{"formula": "Zn3CdGe2Pb2As8", "sg": "C2", "xc": "HSE06", "remark": "doubtful: it includes the strain energy of another functional's geometry", "excess enthalpy over a mechanical mixture of I-42m Zn2GePbAs4 and I-42m Cd2GePbAs4 [meV/atom]": 3.949}